| compound | space group | method | result |
|---|---|---|---|
| TlInZrBr6 | P-31c | r2SCAN+rVV10 | V_zz at the Tl nucleus 4.38 ×10²¹ V/m²; asymmetry parameter of the electric field gradient at Tl 0.00; V_zz at the In nucleus 2.20 ×10²¹ V/m²; asymmetry parameter of the electric field gradient at In 0.00; absolute value of the nuclear quadrupole coupling constant of indium 41.0 MHz; highest pure quadrupole resonance frequency of indium 6.83 MHz |
| RhSbO4 | Imma | r2SCAN | 2p orbital population per O atom (occupied states) 4.9; band center ε_2p − E_VBM of occupied O states -4.04 eV |
| La3CBi | Pnma | r2SCAN+rVV10 | enthalpy of formation -0.67 eV per atom |
| Rb2SnI2Cl2 | I4/mmm | r2SCAN+rVV10 shifted to the HSE06 gap | calculated optical absorption onset relative to E_g 0.00 eV; threshold energy for direct absorption of 10 per micrometer 2.89 eV; coefficient of direct absorption for 589 nm light 8.8 per μm; limiting efficiency of a 0.5-micrometre-thick solar cell based on the direct absorption spectrum 24.8 % |